NaBaSrO6Cl (F-43m) by MACE-MPA-0 (machine-learned potential) => frequency of the highest optical mode at Γ in the computed cell 531.9 1/cm, formation energy referenced to the Fm-3m phases of NaSr2O6Cl and NaBa2O6Cl 22.07 meV/atom
Pb4FeRuTa2O12 (I4/mmm) by PET-OMat-S (machine-learned potential) => frequency of the highest optical mode at Γ in the computed cell 856.6 1/cm
ordered Bi2Se0.5S2.5 (P21/m) by PET-OMat-S (machine-learned potential) => frequency of the highest optical mode at Γ in the computed cell 283.5 1/cm, formation energy referenced to the Pnma phases of Bi2Se3 and Bi2S3 1.580 meV/atom
ordered ZnTe0.25S0.75 (P-43m) by PBE => frequency of the highest optical mode at Γ in the computed cell 275.5 1/cm, formation energy referenced to the F-43m phases of ZnTe and ZnS 52.37 meV/atom